Calculations on rhombohedral Al4Pt2Ru (R-3m, #166) with PET-MAD-S 1.6 (machine-learned potential) yield a B_0 of 155 GPa.

Calculations on trigonal SrLi2Se2 (P-3m1, #164) with SG4 yield a B_0 of 39 GPa.

With SevenNet-l3i5 (machine-learned potential), we obtain for cubic Pt12CrV3 (Im-3m, #229) a B_0 of 222 GPa.

With MACE-MPA-0+D3(BJ) (machine-learned potential), we obtain for tetragonal ordered BeGe0.5Si0.5As2 (I-4, #82) a B_0 of 87 GPa.